Calculated properties

## NiKF5 [Pna21]
HSE06 results
theoretical least direct gap: 3.55 eV

## magnesium hydroxybromide [P63mc], (10-10) facet
r2SCAN+rVV10 results
surface energy: 0.25 J/m²

## CdGeN2 [I-42d], temperature: 300
Boltzmann equation in PET-MAD, on a structure that the potential relaxed and DFT didn't results
share of the lattice thermal conductivity that is tunnelling between modes at 300 K by the Boltzmann equation in a learned potential: 0.71 %
share of the heat-carrying phonons' scattering that is by four-phonon collisions at 300 K by the Boltzmann equation in a learned potential: 4.5 %
free path beyond which half of the heat is carried at 300 K by the Boltzmann equation in a learned potential: 285.5 nm
lattice thermal conductivity along a at 300 K by the Boltzmann equation in a learned potential: 26.82 W/(m K)
lattice thermal conductivity along b at 300 K by the Boltzmann equation in a learned potential: 26.82 W/(m K)
lattice thermal conductivity along c at 300 K by the Boltzmann equation in a learned potential: 23.36 W/(m K)

## ScHfN2 [R-3m]
r2SCAN results
volume: 11.5 Å³ per atom